First-principles data

## Ca2Al2SiO7 (space group P21)
r2SCAN meta-GGA results
maximum polar LO phonon wavenumber: 1061 cm-1